## solid Rh(C8H12)(C9H7) (C8H12 has SMILES CC1=C(C)C(C)=C1C, C9H7 has SMILES c1cc[c-]2cccc2c1), molecular crystal, space group P21, 2 formula units per primitive cell, hypothetical packing copied from the Co analogue
rev-vdW-DF2 results
remark: this method missed its lab check on differences between like compounds; this functional's sublimation energies depend on the pseudopotentials
electronic energy change on sublimation (no vibrational terms): 101.2 kJ/mol
latent heat of sublimation at 298 K: 95.8 kJ/mol
negative of the intermolecular lattice energy: 106.6 kJ/mol
ΔE_intra (crystal conformation → relaxed gas-phase conformation): -5.4 kJ/mol

## Mo(110) at a terrace loading of 0.9 O/nm², etch step *Mo + *O → MoO(g) (the Mo is an adatom, and takes O from the terrace), 1.12 nm² surface cell
r2SCAN+rVV10 results
interatomic Mo-O distance in the activated complex (bond made by the reaction): 2.00 Å
Mo–O separation at the saddle point (shortest of 3 bonds broken in the reaction): 2.09 Å
length of the longest of 3 scissile Mo-O bonds in the transition-state geometry: 4.07 Å
lower bound for the TS imaginary mode (magnitude): 95 cm^-1

## pair of neutral Be and Ba atoms in vacuum, unrestricted formalism, lowest electronic state obtained
scalar-relativistic r2SCAN results
twice the total spin projection (2S_z) at 0.125 Å: 2
twice the total spin projection (2S_z) at 0.15 Å: 2
twice the total spin projection (2S_z) at 0.2 Å: 0.00
twice the total spin projection (2S_z) at 0.25 Å: 0.00
twice the total spin projection (2S_z) at 0.3 Å: 2
twice the total spin projection (2S_z) at 0.35 Å: 2

## gaseous NbFCl⁻, triplet, anion of: chlorofluoroniobium
ωB97X-D3(BJ) results
remark: a ground state's spin is unsure
distance between the niobium and fluorine atoms: 1.920 Å
distance between the niobium and chlorine atoms: 2.365 Å
angle between the Nb–Cl and Nb–F bonds: 180 deg

## gas-phase dissociation AlH2Ph → AlHPh + H
ωB97M-V//ωB97X-D3(BJ) results
remark: not checked against measurements
dissociation energy at 0 K: 3.71 eV

## cubic AlSb, As_Al, electrically neutral
HSE06 results
remark: from a small supercell, whose images affect the defect strongly
on-site spring constant k_min of arsenic in the most compliant direction: 7.3 eV/Å²
intermediate principal on-site spring constant k_mid of arsenic: 7.5 eV/Å²
on-site spring constant k_max of arsenic in the direction of greatest stiffness: 7.6 eV/Å²

## thermal ALD of Ru on Ru(0001) from RuCl4, then O2, then H2, doses: 10 Pa for 2 s then 100 Pa for 10 s then 100 Pa for 10 s, with 5 s purges
a mean-field microkinetic model on r2SCAN+rVV10//rev-vdW-DF2 (worse than guessing on published processes) results
remark: this model missed its lab check; the precursor may be bound too weakly, as this method favours another spin; no growth of Ru, with solid RuO2 favoured; that may be false, as this functional puts deposition too far uphill
net Ru atom uptake per ALD cycle at 100 °C: 0.00 atoms/nm²

## amorphous InGaZnO_x (In/Ga/Zn molar ratio 10/1/1), In atom (bonded to 6 O at 2.10 to 2.26 Å), sample 2, generated by quenching, no defect introduced
LAK on r2SCAN geometries results
remark: such values missed their lab check, which had only other elements; a learned potential made the glass
nuclear quadrupole interaction constant C_Q(¹¹⁵In): -123 MHz

## 4H-SiC (P63mc), As on Si's site next to N on C's site, 4H polytype, charge 0, on the Si site with 4 C at 1.88 to 1.89 Å and the C site with 4 Si at 1.88 to 1.90 Å, atom: Si with 1 N at 1.77 Å and 3 C at 1.86 to 1.90 Å, 1.8 Å from the defect
r2SCAN ΔSCF results
remark: such values missed their lab check; the frozen core may make Si's shifts 10 to 20% too large
Si 2p core-level shift relative to the same site in the perfect crystal: 0.32 eV
Si 2p XPS chemical shift vs. the mean of all silicon sites in the defect-free crystal: 0.30 eV
initial-state contribution to the Si 2p core-level shift relative to the same site in the perfect crystal: 0.25 eV
ΔEB(Si 2p) due to final-state effects (vs. the same site in the pristine host): 0.07 eV

## Cu2O(100) with 5.6 bridging OH per 100 Å² (model for the native oxide on copper), reaction O-H* + HfCl4 → O-HfCl3* + HCl at a full inhibitor layer of acetic acid (bound by AcOH + OH* → C2H3O2* + H2O; 5.6 per nm²), less one molecule per cell,, A = 1.43 nm², P = 10 Pa
transition-state theory on optB88-vdW//r2SCAN+rVV10 results
remark: not checked against measurements; an unconfirmed saddle; with estimated vibrations
log10 of the net turnover frequency in s⁻¹ at 150 °C, neglecting competing reactions: -2.4
log10 of the net turnover frequency in s⁻¹ at 250 °C, neglecting competing reactions: 0.6
log10 of the net turnover frequency in s⁻¹ at 350 °C, neglecting competing reactions: 2.3

## wurtzite GaN with 8.33% Zn and 8.33% Zr on the cation sublattice, cell and ions relaxed to zero stress, one Ga40Zn4Zr4N48 SQS cell, single ferroelectric domain
HSE06 results
remark: the same calculation in r2SCAN+rVV10 missed its lab check
piezo coefficient d33: 5.0 pm/V
piezo coefficient d31: -2.2 pm/V
piezo coefficient d15: -3.2 pm/V
clamped-film piezoelectric coefficient d33,f along c: 3.57 pm/V

## clean (110) facet of W, reaction OctPO3H2 → C8H18O3P* + H* (by O-H scission; OctPO3H2 = octylphosphonic acid), 1.48 nm² supercell
optB88-vdW//r2SCAN+rVV10 results
remark: not checked against measurements
ΔE, separated reactants → adsorbed products: -3.84 eV

## initially bare wurtzite ZnO(10-10), after adsorbing 8.9 H per nm², reaction 1/2 H2(g) → H(surface), 1.34 nm² cell
rev-vdW-DF2//r2SCAN+rVV10 results
remark: not checked against measurements
mean reaction energy between zero coverage and this coverage: -0.27 eV
coverage-averaged reaction energy, 6.0 nm⁻² → this coverage: -0.36 eV

## uncovered (111) face of rhodium, N atom (bonded to 3 Rh of the surface) of adsorbed atomic N, θ = 1.01 nm⁻²
r2SCAN+rVV10 results
N–Rh bond length to the surface: 1.88 Å
vertical position with respect to the top non-H surface atom prior to adsorption: 1.0 Å

## gaseous IrF2(OH), name: difluoro(hydroxo)iridium
PBE0-D3(BJ)//ωB97X-D3(BJ) results
electronic energy difference (singlet minus triplet): 0.18 eV

## vanadium on Zr's site in free-standing monolayer 1T-ZrSe2
r2SCAN+rVV10 results
remark: depends on the cell's size; a lower bound, as the guest's own compounds aren't counted; not checked against measurements
formation energy at q = 0 under zirconium-rich conditions with body-centered cubic vanadium as the V source: 2.78 eV
formation energy at q = 0 under selenium-rich conditions with body-centered cubic vanadium as the V source: -1.71 eV

## amorphous In-Ga-Zn oxide (In:Ga:Zn = 4:2:3), O atom (neighbours Zn at 1.91 Å (which has 4 O), Zn at 1.92 Å (4 O), Zn at 2.01 Å (4 O), Zn at 2.02 Å (5 O); 2.46 Å from the defect) at interstitial H (charge 0; as H on metal; nearest metals Zn at 1.8 Å, In at 2.0 Å, Zn at 3.1 Å, In at 3.1 Å and Zn at 3.1 Å)
HSE06 on r2SCAN geometries results
remark: a learned potential made the glass; the structure isn't a minimum in HSE06; this form is never the stable one in HSE06
Ns↑ − Ns↓ in the atom's PAW sphere: 0.003 electrons
p-electron spin moment of the atom within its PAW sphere: 0.067 electrons

## clean As-terminated Si(001)-(2×1), reaction 2 As (top layer) → As2(g) + a dimer vacancy (desorption of a group V dimer) at the two atoms of one dimer (bare As and bare As), 2.36 nm² surface cell
r2SCAN+rVV10 results
remark: not checked against measurements; for the first to leave a perfect terrace; its electronic state is in doubt
reaction energy including product desorption: 6.53 eV

## ZrO2, orthorhombic Pbca, antipolar, V_O site fraction 6.25%, uncompensated, Zr32O60 supercell, cell shape and volume relaxed to zero stress
LDA results
remark: not checked against measurements
E − E_Pca2_1: -18.7 meV per formula unit

## wurtzite GaN containing 16.7 at.% erbium relative to total cations, zero stress, single Ga40Er8N48 SQS, lowest-energy unconstrained switching path found, 48 f.u. reversed
HSE06 on r2SCAN+rVV10 geometries results
remark: 4f levels left out
calculated electronic band gap (at the transition state): 2.88 eV

## N on O's site in amorphous In2O3, at an O site originally bonded to In at 2.10 Å, In at 2.18 Å, In at 2.21 Å, In at 2.22 Å, Fermi level at the conduction band minimum, against ½N2 and ½O2
r2SCAN results
remark: a learned potential made the glass; not checked against measurements, and a related check on crystals missed; a single hole may be bound too weakly; one site in one model
E_f (q = 0): 4.63 eV

## adsorbed SiH3CH3 on the Si-terminated (011) facet of IrSi (axes chosen so that b < a < c)
optB88-vdW//rev-vdW-DF2 results
remark: the same calculation in rev-vdW-DF2 missed its lab check
adsorption energy E_ads (negative = bound): -0.41 eV
formation energy referenced to gas-phase CH4, SiH4 and H2: -0.17 eV

## Al3Sc (Pm-3m), Li_Sc, chemical-potential range limited by precipitation of the pure elements or by vacancies forming spontaneously, without other compounds as competing phases
PBEsol on r2SCAN geometries results
remark: not checked against measurements
dissolution energy of Li from bulk Li (Al-rich): -0.23 eV
dissolution energy of Li from bulk Li (Sc-rich): 1.66 eV

## InGaZnO4 (P2/m), Si on Ga's site next to Zn on Ga's site, Ga and Zn ordered in rows, charge +1, spin 1/2, about C1 symmetry, nucleus: Si with 4 O at 1.64 to 1.68 Å, part of the defect, 5.18 Å from the atom with the most spin
DD-PBE0 on HSE06 geometries results
remark: the isotropic part lacks core polarization
isotropic ²⁹Si hyperfine parameter A_iso: 0.10 MHz
²⁹Si anisotropic hyperfine parameter b (with A∥ = a + 2b): -0.09 MHz

## otherwise H-covered Si(001)-2×1, calculated in a cell of four dimers, reaction Cl* + H* → HCl(g) (recombinative desorption) at neighbouring atoms of two dimers in one row (Si-Cl and Si-H), 1.18 nm² surface cell
r2SCAN+rVV10 results
remark: the saddle may be that of another motion
ΔZPE‡: -0.05 eV

## low quartz (SiO2), P_Si–H_i complex, charge -1, spin 1/2, about C1 symmetry, nucleus: P with 1 H at 1.44 Å and 4 O at 1.67 to 1.77 Å, part of the defect and with the most spin
HSE06 results
remark: this charge is never the stable one; the isotropic part lacks core polarization
isotropic component of the phosphorus-31 hyperfine tensor: 2547 MHz
dipolar ³¹P hyperfine coupling T (A∥ = A_iso + 2T): 150 MHz

## gas-phase reaction [AlH2(OEt)]2 → 2 AlH2(OEt)
ωB97M(2)//PBE0-D3(BJ) results
remark: not checked against measurements
reaction enthalpy for dissociation at 298 K: 244.7 kJ/mol

## aqueous [Ru(NH2OH)(OH)(H2O)4]⁺, octahedral, singlet, ligand bound by 1 amine N, protonated at O on N; ligand, in any protonation state: hydroxylamine
B3LYP-D4/C-PCM with 12 explicit outer waters results
avg. d(Ru–N_amine): 2.065 Å
Ru–O(H) bond length (avg.): 2.124 Å
average Ru–Ow bond distance: 2.179 Å
count of donated hydrogen bonds to outer-sphere water: 9
no. of H-bonds accepted from outer H₂O: 7

## Al(CH3CH(CH2)CH3)I2 surface species on γ-TiAl(110) cut so that Al forms the outermost layer
RPBE//rev-vdW-DF2 results
remark: the same calculation in rev-vdW-DF2 missed its lab check; some starts fell apart, so it may be short-lived
adsorption energy E_ads (negative = bound): -0.84 eV
reaction energy to form it from solid aluminum and gaseous CH4, HI and H2: 0.39 eV

## δ-AuSn (P63/mmc)
RPBE + Boltzmann transport results
remark: the same calculation in r2SCAN missed its lab check
phonon-limited electron mean free path at 295 K along the a axis, calculated as ρλ divided by the phonon-limited resistivity: 9.11 nm
phonon-limited electron mean free path at 295 K along the c axis, calculated as ρλ divided by the phonon-limited resistivity: 7.62 nm
current-weighted electron mean free path along the a axis at 295 K: 9.18 nm
current-weighted electron MFP along c at 295 K: 8.76 nm

## B in place of one Nb atom 3.3 Å below the Si-terminated NbSi2(10-12) surface, B relaxes off the site
rev-vdW-DF2 results
remark: this method missed its lab check on pure metals; metastable, as the impurity lies lower away from the site
substitution energy of B for Nb (B referenced to gas-phase BH3 minus 3/2 H2, Nb to solid Nb): 2.82 eV

## amorphous InGaZnO_x (In/Ga/Zn molar ratio 3/2/1), Ga atom (bonded to 4 O; 3.86 Å from the defect) at interstitial H (charge -1; as a hydroxyl; nearest metals Zn at 2.6 Å, Ga at 2.6 Å, In at 2.8 Å, Ga at 2.9 Å and Zn at 3.3 Å)
LAK on r2SCAN geometries results
remark: such values missed their lab check; a learned potential made the glass; metals trap two of the electrons, and in HSE06 such forms are almost never as stable as charge +1; includes a lasting rearrangement of the glass
⁷¹Ga quadrupolar coupling constant C_Q: 14.1 MHz